Calculated properties

Task: estimate the HISS result for substitutional Rh on the Ga site in ZnGaInO4 (space group P2/m, No. 10) (with its cations ordered, net spin 2 μB at charge 0 and 1 μB at charge -1) (remark: such values missed their lab check).
Answer: emission linewidth at 0 K for hole capture by the -1 charge state 0.46 eV

Q: What does B2GP-PLYP-D3(BJ)//ωB97X-D3(BJ) give for electron-impact ion-pair formation from gas-phase W(CO)4(PH3) producing W(CO)3(PH3)⁻ and CO⁺ (remark: not checked against measurements)?
A: The 0 K thermochemical threshold energy is 14.53 eV.

Q: What does HSE06 on r²SCAN geometries give for an O atom (bonded to 3 In and 1 Zn; 2.96 Å from the defect) at an O vacancy holding one H (charge -1; as H on metal; the missing O was bonded to 2 In and 1 Zn; nearest metals In at 1.9 Å, Zn at 2.1 Å, In at 2.2 Å, In at 3.2 Å and Zn at 3.6 Å) in amorphous ternary oxide containing indium and zinc in a mole ratio of 1 to 1 (remark: such values missed their lab check; a learned potential made the glass; the structure isn't a minimum in HSE06; it may ionize in a larger cell; metals trap two of the electrons, and in HSE06 such forms are almost never as stable as charge +1)?
A: The electric quadrupole coupling constant C_Q of the O-17 nucleus is 1.85 MHz.

Task: estimate the transition-state theory on optB88-vdW//r²SCAN+rVV10 result for the reaction Hf(NMe2)4 → Hf(NMe2)3* + NMe2* (Hf(NMe2)4 = tetrakis(dimethylamido)hafnium) at a full inhibitor layer of ethanol (bound by EtOH → C2H5O* + ½ H2; 5.9 per nm²), less one molecule per cell, on clean Mo(110) surface (1.54 nm² cell, gas at 10 Pa) (remark: not checked against measurements; the inhibitors move aside, over an unknown barrier; the reference layer relaxed to a lower form; with estimated vibrations).
Answer: log k (base 10, k in s⁻¹) for the surface reaction from the adsorbed state at 250 °C -17.6

Task: estimate the LAK on r²SCAN geometries result for InP (space group F-43m) doped with 3.1×10²⁰ cm⁻³ S occupying 1.56% of the P sublattice (periodic array of neutral dopants, at the undoped r2SCAN+rVV10 lattice, no spin-orbit coupling) (remark: not checked against measurements).
Answer: VBM energy of the doped crystal relative to the pristine VBM, after alignment at the host cores -0.029 eV, spectral weight P_Km(k) of the valence band edge state 98 %, S character of the VBM 0.4 %, doping-induced conduction band edge shift (aligned at the host cores) -0.076 eV, unfolded spectral weight of the conduction band minimum 95 % and CBM weight on S 1.6 %

Task: estimate the transition-state theory on ωB97M-V//PBE0-D3(BJ) with Lindemann falloff result for the gas-phase reaction cyclo[C(CH(CH3)2)CH2CH2CH(CH3)CH2CH] → cyclo[C(CH(CH3)2)CHCH2CH(CH3)CHCH] + H2 (remark: this method missed its lab check on main-group rates).
Answer: log10 k (s⁻¹) at 300 °C in 100 Pa N2 -11.3

Task: estimate the LAK on r²SCAN geometries result for an O atom (bonded to 1 In, 1 Ga and 1 Zn; 2.97 Å from the defect) at an O vacancy holding one H (charge +1; as H on metal; the missing O was bonded to 1 Ga and 3 Zn; nearest metals Zn at 1.7 Å, Zn at 1.9 Å, Zn at 2.1 Å, Ga at 2.7 Å and In at 3.5 Å) in amorphous In-Ga-Zn oxide (In:Ga:Zn = 1:2:1) (remark: such values missed their lab check; a learned potential made the glass).
Answer: electric quadrupole coupling constant C_Q of the O-17 nucleus 4.83 MHz

Task: estimate the r2SCAN result for a pair made of O in an interstitial position and substitutional O on the N site in β-Si3N4 (space group P6_3/m, No. 176) (charge -1, Cs symmetry, atom: the defect's O with the shorter distance to its nearest Si, with 2 Si as neighbours) (remark: the structure may be metastable in r2SCAN).
Answer: largest eigenvalue of the on-site force-constant matrix (all other atoms held fixed) 39.5 eV/Å², second-largest eigenvalue of the single-atom Hessian (all other atoms frozen) 11.6 eV/Å² and self-force constant along the softest principal axis with the rest of the lattice frozen 5.78 eV/Å²

Q: What does PBEsol give for wurtzite ZnO alloyed with Mg at 50% of the cation sites ((0001) film at -3% biaxial strain, one quasi-random Zn24Mg24O48 cell) (remark: not checked against measurements)?
A: The static k value perpendicular to the c-axis at fixed strain is 7.02 and the κ_33 (static, fixed strain) is 7.68.

Task: estimate the DLPNO-CCSD(T)/CBS//B3LYP-D4 plus ωB97M-V/SMD solvation result for the hydrolysis of the Si–C bond of Si(OSiH3)3-CH3 (a low-k organosilicate cluster model) in aqueous solution (3 further explicit waters, in pure water, associative path) (remark: this method missed its lab check; a structure keeps a stray imaginary mode).
Answer: Gibbs free energy of the intermediate (adduct) relative to the separated reactants at 25 °C 114.7 kJ/mol

Q: What does ωB97M-V/SMD//B3LYP-D4 give for the fourth transition state in the aqueous cleavage of the Si-N bond of Si(NH2)3-NHBH2 (a cluster model of SiBN) by acid hydrolysis with H3O⁺ (3 further explicit waters, etchant at 1 mol/L, associative path; at this point: Si-N breaks and 3 H transfers)?
A: The Wiberg bond index (WBI) for the Si-N bond to the departing group is 0.36, the net atomic charge of the silicon centre from intrinsic atomic orbitals is 1.76 e and the IAO-derived partial atomic charge on the N being displaced is -0.84 e.

Q: What does B2GP-PLYP-D3(BJ)//ωB97X-D3(BJ) give for the dissociative attachment process e + FSO3H → F⁻ + SO2(OH) in the gas phase (parent molecule: fluorosulfonic acid) (remark: not checked against measurements)?
A: The 0 K thermochemical threshold energy is 1.07 eV.